First-principles data

MgAl₂O₄ spinel, argon interstitial defect (Arᵢ)
functional: r²SCAN
nearest-neighbour Ar–Mg distance, charge state +2: 2.51 Å
nearest-neighbour Ar–Mg distance, charge state +1: 2.45 Å
nearest-neighbour Ar–Mg distance, charge state 0: 2.40 Å